compound & symmetry & case & measured & functional & result \\
\hline
tungsten sulfoselenide & P321, No. 150 & - & - & optB86b-vdW & density 8.11 g/cm³; energy above competing phases 23 meV/atom \\
YNiWO$_{6}$ (yttrium nickel tungsten oxide) & Pna2$_{1}$, No. 33 & - & - & r2SCAN+U & density 7.00 g/cm³; energy above competing phases 53 meV/atom \\
KZr$_{2}$O$_{2}$N & P6$_{3}$mc, No. 186 & - & - & DFT-r2SCAN & density 5.50 g/cm³; energy above competing phases 48 meV/atom; cohesive energy 6.26 eV/atom \\
Mg$_{2}$HfZr$_{4}$TiN$_{8}$ & C2/m, No. 12 & - & - & DFT-r2SCAN & density 6.92 g/cm³; energy above competing phases 23 meV/atom; cohesive energy 6.51 eV/atom; states at Fermi level 0.18 per eV per atom \\
GeIr$_{4}$Te$_{7}$ & R3, No. 146 & - & - & DFT-r2SCAN & density 10.87 g/cm³; energy above competing phases 66 meV/atom; cohesive energy 4.33 eV/atom; states at Fermi level 0.56 per eV per atom \\
hexagonal perovskite Ba$_{3}$Fe$_{2}$TeO$_{9}$ & - & - & - & DFT-PBEsol & density 6.62 g/cm³; energy above competing phases 72 meV/atom \\
La$_{2}$MnO$_{4}$ (lanthanum manganese oxide) & I4/mmm, No. 139 & - & - & DFT-r2SCAN & density 6.71 g/cm³; cohesive energy 6.30 eV/atom; states at Fermi level 0.123 per eV per atom \\
Nb$_{2}$SiS$_{4}$F$_{3}$ & Cm, No. 8 & - & - & vdW-DF3-opt2 & density 3.30 g/cm³; states at Fermi level 0.225 per eV per atom \\
AgGaSi$_{3}$H$_{2}$Cl$_{3}$ & P$\bar{1}$, No. 2 & - & - & DFT-r2SCAN & density 2.92 g/cm³; energy above competing phases 70 meV/atom; cohesive energy 3.30 eV/atom \\
Zr$_{4}$Ta$_{4}$N$_{11}$ (zirconium tantalum nitride) & P$\bar{1}$, No. 2 & - & - & DFT-r2SCAN & density 7.89 g/cm³; energy above competing phases 129 meV/atom; cohesive energy 7.05 eV/atom; states at Fermi level 0.15 per eV per atom \\
K2Hf(PO4)2 & P-3 & - & - & r2SCAN+rVV10 & density 3.66 g/cm³; energy above competing phases -20 meV/atom; cohesive energy 5.82 eV/atom \\
MgS & P4mm & no spin & MgS (Fm-3m): cohesive energy 185 kcal/mol (six-coordinate structure); MgS (cubic, Fm-3m): density 2.68 g/cm³ (theoretical density) & DFT-r2SCAN & density 2.58 g/cm³; cohesive energy 3.97 eV/atom \\
Y$_{2}$ZrN$_{3}$ (yttrium zirconium nitride) & P$\bar{3}$m1, No. 164 & - & - & DFT-r2SCAN & density 6.33 g/cm³; energy above competing phases 6 meV/atom; cohesive energy 6.68 eV/atom; states at Fermi level 0.18 per eV per atom \\
Na2CaLa2V3O13 & P21/m & - & - & r2SCAN+U & density 3.93 g/cm³; energy above competing phases 76 meV/atom \\
FeSi$_{14}$H$_{12}$ & P3, No. 143 & - & - & DFT-r2SCAN & density 1.90 g/cm³; energy above competing phases 149 meV/atom; cohesive energy 3.52 eV/atom \\
Rb$_{3}$LaO$_{3}$ (rubidium lanthanum oxide) & C2/m, No. 12 & - & - & r2SCAN+rVV10 & density 4.25 g/cm³; energy above competing phases 94 meV/atom; cohesive energy 4.20 eV/atom \\